DFT results

Task: estimate the DFT-PBEsol result for CdZn3O4 (P-4m2).
Answer: shear modulus (Hill average) 29.91 GPa, Young's modulus (Hill average) 83.56 GPa, elastic constant C11 192.7 GPa, elastic constant C12 84.22 GPa and elastic constant C13 126.0 GPa

Task: estimate the DFT (LDA) result for Sc3Zr2TiCo6 (Cmmm).
Answer: net moment 0.00 μB/atom

In experiments on TiCo2 (Fd-3m), a = 6.716 Å (TiCo2(c), cubic).
Task: estimate the DFT-r2SCAN result for C15 TiCo2 (Fd-3m).
Answer: lattice constant a 6.578 Å, density 7.734 g/cm³, mean distance to the nearest neighbour 2.460 Å and mean distance from Co to its 6 nearest neighbours 2.326 Å

Task: estimate the PET-OMAD-S (machine-learned potential) result for YPdAs (P6_3mc).
Answer: elastic constant C44 45.26 GPa, Poisson's ratio (Hill average) 0.310, longitudinal speed of sound in a polycrystal 4.585 km/s, transverse speed of sound in a polycrystal 2.405 km/s and elastic Debye temperature 297.7 K

Q: What does SCAN+rVV10 give for PoAlGaTe4 (I-4) (remark: doubtful)?
A: The mean electron mass is 0.44 m_e.

Task: estimate the GW (G0W0@HSE06) result for AuBS2 (P21) (on the lattice of AgBS2).
Answer: calculated smallest direct gap 1.827 eV

Task: estimate the HISS result for Zr3InN (Pm-3m) (remark: without LO-TO splitting).
Answer: top optical phonon 489 cm-1

Task: estimate the DFT-PBEsol result for Ge2Si3C3 (P3m1).
Answer: lowest optical phonon at the zone centre (negative if imaginary) 46.87 cm⁻¹

Task: estimate the DFT-r2SCAN result for ZnPbF6 (R-3) (+3% uniaxial strain along [1-100]) (remark: without LO-TO splitting).
Answer: top optical phonon 546 cm-1

Q: What does BEEF-vdW give for Y2HfN2 (C2/m)?
A: The volume is 16.7 Å³/atom.

Task: estimate the DFT-r2SCAN result for Ga3AlN2P2 (Cm) (uniaxial [010] strain of -0.75%).
Answer: energy relative to the unstrained cell 0.557 meV/atom and uniaxial stress, positive in tension -1.572 GPa

Q: What does DFT-PBEsol give for BaB2SnO6 (R-3)?
A: The lowest optical phonon at the zone centre (negative if imaginary) is 89.58 cm⁻¹.

Task: estimate the PET-OMAD-S (machine-learned potential) result for HfAlS (P4/nmm).
Answer: elastic constant C44 58.66 GPa and Poisson's ratio (Hill average) 0.365

Task: estimate the DD-r2SCANH result for SnGe3O4 (P1) (+1.5% biaxial strain in the (001) plane).
Answer: calculated band gap 2.92 eV

Task: estimate the DFT (LDA) result for YCuIn3 (I4mm).
Answer: energy of formation -0.33 eV/atom

Q: What does DFT (LDA) give for Nb2Fe (P-3m1)?
A: The density of states within about 0.2 eV of the Fermi level is 0.812 states/eV per atom.